Simulation summary

[PBE+D3(BJ)] AlBNSb [No. 25], 4.5 GPa: volume = 14.4 Å³ per atom
[GFN1-xTB (tight binding)] In7P5As2 [R3m], +1.5% biaxial strain in the (0001) plane: volume = 27.4 Å³ per atom